DFT results

orthorhombic ZrFe$_{4}$Si$_{2}$ [#58], (010) surface | r²SCAN | WF 3.82 eV
trigonal BeAl$_{2}$B$_{8}$C$_{8}$ [#156] | a learned potential, on a structure that the potential relaxed and DFT didn't | volume after relaxation with a machine-learning interatomic potential instead of DFT 8.75 Å^3/atom | MLIP formation energy (MLIP-relaxed structure, no DFT relaxation) -0.061 eV/atom | ML-potential decomposition energy (negative if stable, structure relaxed by the potential and not by DFT) 95 meV/atom